Q: What does r2SCAN give for HfMn2Ni9 (space group P4/mmm)?
A: The formation energy per atom is -0.27 eV atom⁻¹.